Simulation summary

MnP-type MoAs (space group Pnma), (100) surface, ending in As over Mo
functional: r²SCAN
vacuum work function: 5.2 eV

CaIrO3-type magnesium metagermanate (011), O-terminated, with O and O beneath
functional: r²SCAN
occupied surface-state energy referenced to the valence band top: 1.56 eV
isotropic surface stress f (tensile positive): -2.4 N/m

monoclinic bismuth titanate, Ti self-interstitial (Tiᵢ)
functional: r²SCAN with HSE06 band edges
remark: further charges may be stable
no-phonon line energy for hole trapping by the defect in charge state +3: 2.90 eV
reorganisation energy λ for hole capture by a centre of charge +3: 0.92 eV
average phonon energy ⟨ħω⟩ for hole trapping at a defect of charge +3: 54 meV
classical hole capture barrier from the configuration coordinate diagram (initial charge +3): 1.07 eV
photoluminescence peak energy for radiative recombination of a valence-band hole with the defect in charge state +3: 1.98 eV
emission FWHM at room temperature for hole capture in charge state +3: 0.59 eV

Sc₅Ge₂.₂₅Ga₀.₇₅ (space group P6₃/mcm), random substitutional alloy
functional: r²SCAN
mean atomic volume: 20 A^3/atom

Bi₂Mg₂Ca (space group P3̄m1), Mg-on-Ca antisite (MgCa), optimal growth conditions for forming the defect
functional: r²SCAN+rVV10 with HSE06 band edges
defect formation energy at the valence band maximum (q = 0): 0.10 eV

Bi₂ZnBa₂ (010) (space group Ibam), Ba-terminated, with Bi beneath
functional: r²SCAN+rVV10
surface energy per unit area: 0.4 J m-2

SrAu2 (space group Imma), (101) surface, ending in Sr over 2 Au
functional: r²SCAN
outward displacement of the outermost Sr atoms relative to the slab centre: -0.37 Å

Cu2ScGaO4 (space group P-3m1), N on O's site, site 2d at 1/3 2/3 0.42
functional: HSE06
remark: further charges may be stable
(0/-1) charge transition level above the VBM: 0.56 eV
(0/-1) charge transition level below the CBM: 1.96 eV

silicon, As–B defect pair (AsSi–BSi)
functional: HSE06
association energy for Fermi energy at the valence band edge (isolated defects minus complex): 0.36 eV
association energy for Fermi energy at mid-gap (isolated defects minus complex): 0.36 eV
association energy for Fermi energy at the conduction band edge (isolated defects minus complex): 0.36 eV
association energy for neutral pair from neutral constituents (isolated defects minus complex): 1.51 eV

Cu₄Ti₂Sc (101) (space group I4/mmm), Cu-terminated, with Ti beneath
functional: r²SCAN
surface energy per unit area: 2.0 J m-2

monoclinic HfO2 (space group P21/c), C on O's site next to Ca on Hf's site
functional: r²SCAN
remark: the host may rearrange around C_O–Ca_Hf(+1)
association energy for C_O (q = +3) + Ca_Hf (q = -2) ⇌ (C_O-Ca_Hf) (q = +1) (isolated defects minus complex): 2.10 eV

AgPS (space group Pnma), O on S's site, in the growth that favours it most
functional: r²SCAN with HSE06 band edges
defect formation energy at the valence band maximum (q = 0): 0.76 eV

L12 Pd₃Fe (110), terminated by 2 Pd, with FePd beneath
functional: r²SCAN
vacuum work function: 4.4 eV

güggenite (MgCu₂O₃), (001) surface, Mg-terminated, with O and 2 Cu beneath, from the bulk band edges
functional: HSE06
conduction band minimum below the vacuum level: 1.1 eV

potassium plumbite (001) (space group P1̄), K-terminated, with Pb beneath, from the bulk band edges
functional: r²SCAN
conduction band minimum below the vacuum level: 0.8 eV

Sn₉TiO₂₀ (space group C2/m), H at an interstitial site (Hᵢ)
functional: r²SCAN with HSE06 band edges
remark: further charges may be stable
number of unpaired electrons (q = +1): 0.00
number of unpaired electrons (q = 0): 1